Compound & Symmetry & Theory & Volume [Å³ per atom] \\
\hline
ordered Sn$_{0.25}$Ge$_{0.375}$Si$_{0.375}$ & Cm, monoclinic & PW91 & 25.3 \\